DFT results

We ran DFT-r2SCAN on NiRhAs(1 1 2) (Pnma, orthorhombic) (no spin) and found that its surface energy σ is 1.36 J m-2. We ran DFT-r2SCAN on Ti$_3$CO$_2$(1 0 3) (Fddd, orthorhombic) and found that its surface energy σ is 1.47 J m-2. We ran DFT-r2SCAN on Lu$_5$Si$_3$N(0001) (P6$_3$/mcm, hexagonal) and found that its surface energy σ is 1.49 J m-2. When As$_2$Se$_2$S(0 0 1) (C2/m, monoclinic) is calculated with r2SCAN+rVV10, the surface energy σ is 0.26 J m-2. We ran DFT-r2SCAN on GdHg$_5$(11$\bar{2}$1) (P$\bar{6}$2m, hexagonal) and found that its surface energy σ is 0.53 J m-2. We ran DFT-r2SCAN on La$_2$Ni$_2$In(2 2 1) (P4/mbm, tetragonal) (no spin) and found that its surface energy σ is 1.01 J m-2. When Ni$_7$PtSi$_8$(2 0 $\bar{1}$) (P$\bar{1}$, triclinic) (no spin) is calculated with DFT-r2SCAN, the surface energy σ is 1.86 J m-2. When SiO2 (quartz, P3121) is measured, the surface energy is 0.76 J/m² (single crystal, (11-20) face, 298 K, double cantilever cleavage). We ran DFT-r2SCAN on the (11-20) surface of SiO2 (P6222) (remark: may be polar) and found that its surface energy σ is 2.97 J m-2.